Computed values

polar o-phase ZrO2 (Pca21, No. 29) with anion-site fractions of 3.12% N and 3.12% Cl, stress-free, Zr32O60N2Cl2 cell, uniform polarization reversal with the polar and spacer layers swapping roles by HSE06 on r2SCAN+rVV10 geometries (remark: not checked against measurements) -> polarization reversal barrier 59.0 meV per formula unit
Pca2₁ Hf0.5Zr0.5O2 with Ge on 3.12% and Ti on 3.12% of the cation sites, stress-free, one quasi-random Hf15Zr15GeTiO64 cell, uniform polarization reversal with oxygen crossing the cation planes, through Pbcm by DFT (LDA) (remark: not checked against measurements) -> polarization reversal barrier 140.3 meV per formula unit, energy of the switched state relative to the initial state, with the dopant sites unchanged -0.5 meV per formula unit, half of the polarisation reversal 2P_s along the c-axis 70.9 μC/cm2
lithium- and aluminum-codoped wurtzite ZnO, with 4.17% and 4.17% of cation sites occupied, respectively, stress-free, one quasi-random Zn44Li2Al2O48 cell, uniform polarization reversal through the layered hexagonal structure by DFT (LDA) (remark: not checked against measurements) -> polarization reversal barrier 108.4 meV per formula unit, energy of the switched state relative to the initial state, with the dopant sites unchanged -1.0 meV per formula unit, half of the polarisation reversal 2P_s along the c-axis 88.6 μC/cm2
polar Pca2₁ phase of HfO2 with 6.25 cat.% Y and compensating vacancies on 1.56% of O sites, (111) film at -3% biaxial strain, one quasi-random Hf30Y2O63 cell, lowest unconstrained path found for polarization reversal in 32 formula units by DFT-r2SCAN (remark: not checked against measurements; the path passes a structure below both polar states; the saddle is unconfirmed) -> polarization reversal barrier 25.9 meV per formula unit
polar Pca2₁ phase of Hf0.5Zr0.5O2 with 6.25 cat.% Sr and compensating vacancies on 3.12% of O sites, (111) film at +2% biaxial strain, one quasi-random Hf15Zr15Sr2O62 cell, lowest unconstrained path found for polarization reversal in 32 formula units by DFT-PBEsol (remark: not checked against measurements; a lower form of the start was found late in this method) -> polarization reversal barrier 30.2 meV per formula unit
polar orthorhombic (Pca21) HfO2 with Y on 6.25% of the cation sites and Mo on 3.12% of the cation sites, stress-free, one quasi-random Hf29Y2MoO64 cell, lowest unconstrained path found for polarization reversal in 32 formula units by DFT-r2SCAN (remark: not checked against measurements) -> polarization reversal barrier 46.2 meV per formula unit
wurtzite AlN with Ca on 2.08% of the cation sites and O on 2.08% of the anion sites, stress-free, one quasi-random Al47CaN47O cell, lowest unconstrained path found for polarization reversal in 48 formula units by HSE06 on r2SCAN+rVV10 geometries (remark: not checked against measurements) -> polarization reversal barrier 83.3 meV per formula unit
wurtzite GaN containing 33.3 at.% lutetium relative to total cations, (0001) film at +3% biaxial strain, one quasi-random Ga32Lu16N48 cell, lowest unconstrained path found for polarization reversal in 48 formula units by r2SCAN+rVV10 (remark: not checked against measurements) -> polarization reversal barrier 62.6 meV per formula unit
polar orthorhombic (Pca21) Hf0.5Zr0.5O2 with Al on 6.25% of the cation sites and Ta on 6.25% of the cation sites, (001) film at 0% biaxial strain, one quasi-random Hf14Zr14Al2Ta2O64 cell, uniform polarization reversal through the tetragonal structure by DFT-r2SCAN (remark: not checked against measurements; the tetragonal structure is distorted) -> polarization reversal barrier 35.4 meV per formula unit, energy of the switched state relative to the initial state, with the dopant sites unchanged 2.7 meV per formula unit, half of the polarisation reversal 2P_s along the c-axis 45.2 μC/cm2
wurtzite Al0.67Sc0.33N with Hf on 2.08% of the cation sites and C on 2.08% of the anion sites, stress-free, one quasi-random Al31Sc16HfCN47 cell, uniform polarization reversal through the layered hexagonal structure by DFT-r2SCAN (remark: not checked against measurements) -> polarization reversal barrier 88.7 meV per formula unit, energy of the switched state relative to the initial state, with the dopant sites unchanged 8.4 meV per formula unit, half of the polarisation reversal 2P_s along the c-axis 106.2 μC/cm2
polar orthorhombic (Pca21) Hf0.5Zr0.5O2 with Lu on 6.25% of the cation sites and compensating vacancies on 1.56% of the O sites, (001) film at 0% biaxial strain, one quasi-random Hf15Zr15Lu2O63 cell, uniform polarization reversal with oxygen crossing the cation planes, through Pbcm by HSE06 on r2SCAN+rVV10 geometries (remark: not checked against measurements) -> polarization reversal barrier 184.0 meV per formula unit
polar orthorhombic (Pca21) Hf0.5Zr0.5O2 with Ca on 3.12% of the cation sites and Ta on 6.25% of the cation sites, stress-free, one quasi-random Zr15Hf14Ta2CaO64 cell, uniform polarization reversal through the tetragonal structure by DFT (LDA) (remark: not checked against measurements) -> polarization reversal barrier 51.6 meV per formula unit, energy of the switched state relative to the initial state, with the dopant sites unchanged -3.8 meV per formula unit, half of the polarisation reversal 2P_s along the c-axis 57.0 μC/cm2
wurtzite ZnO containing 25 at.% calcium relative to total cations, (0001) film at +1% biaxial strain, one quasi-random Zn36Ca12O48 cell, uniform polarization reversal through the layered hexagonal structure by DFT (LDA) (remark: not checked against measurements) -> polarization reversal barrier 134.9 meV per formula unit, energy of the switched state relative to the initial state, with the dopant sites unchanged 4.8 meV per formula unit, half of the polarisation reversal 2P_s along the c-axis 67.7 μC/cm2
Pca2₁ ZrO2 with Mg on 6.25% and Nb on 12.5% of the cation sites, stress-free, one quasi-random Zr26Nb4Mg2O64 cell, lowest unconstrained path found for polarization reversal in 32 formula units by HSE06 on r2SCAN+rVV10 geometries (remark: not checked against measurements) -> polarization reversal barrier 27.1 meV per formula unit
Ce-doped wurtzite Zn0.67Mg0.33O with Ce on 2.08% of cation sites and charge-compensating vacancies on 2.08% of cation sites, stress-free, one quasi-random Zn30Mg16CeO48 cell, uniform polarization reversal through the layered hexagonal structure by DFT (LDA) (remark: not checked against measurements; probably an upper bound) -> polarization reversal barrier 57.4 meV per formula unit
polar orthorhombic HfO2 (space group Pca2_1) with compensating V_O on 3.12% of O sites and La on 12.5% of cation sites, the dopants filling adjacent cation planes normal to the b axis in turn, stress-free, Hf28La4O62 cell, lowest unconstrained path found for polarization reversal in 32 formula units by DFT (LDA) (remark: not checked against measurements) -> polarization reversal barrier 52.2 meV per formula unit